Calculated properties

monoclinic HfSn2Se6 in #12, isolated sheet, layer number N = 1 by DFT (PBEsol) → EA 5.67 eV
scheelite-type yttrium orthoarsenate, (001) slab, thickness t = 5.6 Å by vdW-DF → EA 3.34 eV
rhombohedral ScAgS2 in #160, (11-20) slab, thickness t = 7.4 Å by RPBE → EA 3.80 eV
GaTe, sheet by hybrid DFT (HSE06) → EA 3.15 eV